fourth transition state in the aqueous oxidation of the Si-H bond of SiH2(NH2)-H (a cluster model of hydrogen-rich nitride or polysilazane) by HO2⁻, 3 further explicit waters, etchant at 1 mol/L, multistep oxidation; at this point: H-O forms, Si-H breaks and O-O breaks by ωB97M-V/SMD//B3LYP-D4 (remark: probably too high, as this functional overestimates saddles with a long O-O bond) → WBI of the Si–H bond to the leaving group 0.49, partial charge on the central Si from IAO population analysis 1.12 e, IAO atomic charge on the departing H atom -0.19 e
first transition state in the aqueous oxidation of the Si-H bond of SiH(GeH3)2-H (a cluster model of SiGe) by H2O2 with F⁻, 3 further explicit waters, etchant at 1 mol/L, its parts already together, multistep oxidation; at this point: Si-O forms and 2 H transfers by ωB97M-V/SMD//B3LYP-D4 → WBI of the Si–H bond to the leaving group 0.94, partial charge on the central Si from IAO population analysis 0.38 e, IAO atomic charge on the departing H atom -0.14 e, WBI(Si–O, forming) 0.18